First-principles data

[PBEsol on HSE06 geometries] zinc-blende gallium monophosphide, Li_Ga defect, charge -1, spin 1/2, about C3v symmetry, nucleus: P with 3 Ga at 2.34 Å and 1 Li at 2.54 Å, with the most spin (remark: the isotropic part lacks core polarization; in a test radical the isotropic part was over 25% off the all-electron value): isotropic ³¹P hyperfine coupling constant = 89.3 MHz, ³¹P anisotropic hyperfine coupling constant b (A∥ = a + 2b) = 92.7 MHz